First-principles data

1. RbC2N7O6 (P-1): hybrid DFT (HSE06) theoretical bandgap 3.90 eV
2. Zr4SiN2 (Cmcm): DFT (r2SCAN) plasma frequency ω_p 2.87 eV, square root of the mean-square Fermi velocity 3.40 ×10⁵ m/s, ρλ 21.9 ×10⁻¹⁶ Ω m², lowest free-carrier plasma energy 2.06 eV, maximum Drude plasma frequency 3.52 eV, electrical resistivity times electron mean free path (ρ·λ) for transport along the best axis 15.4 ×10⁻¹⁶ Ω m²
3. potassium gold iodide (K3AuI2) (Immm): r2SCAN+rVV10 nearest-neighbour K–Au distance 3.35 Å, nearest-neighbour K–I distance 3.45 Å
4. Cu(HSeO3)2 (P21/c): DFT (r2SCAN) hole DOS effective mass 17 m_0, effective density of states for holes at room temperature 1.7e+21 cm⁻³, separation of the two highest valence bands in the VBM spin channel 0.00 eV